Calculated properties

Within CAM-B3LYP, AgIn$_{2}$PSe$_{2}$ (I$\bar{4}$m2, no. 119) (-0.5% (001) biaxial strain) is found to have a calculated smallest direct gap of 3.535 eV.